PET-OMat-S (machine-learned potential) run on high-temperature clinoenstatite (magnesium metasilicate) (C2/c, #15), (001) surface, 4.9 Å thick film finished: surface energy = 1.03 J m-2
PBE0 run on LiSrIn₃P₄ (P-43m, #215), substitutional cadmium impurity at the indium site (Cd_In), 16.7% Cd doping finished: calculated E_gap (HOMO-LUMO) = 0.000 eV, total spin moment m_s of the cell = 1 μ_B, largest local magnetic moment (spin contribution) = 0.104 μ_B